Computed values

r2SCAN meta-GGA gives HgCuZn$_{6}$Mn$_{2}$Zr$_{2}$ [R3m] (superlattice, 2/2 stacking) a density of states within about 0.4 eV of the Fermi level of 0.571 states/eV per atom, a spin polarisation near the Fermi level of -53.84 % and a largest spin moment on one atom of 3.683 μB.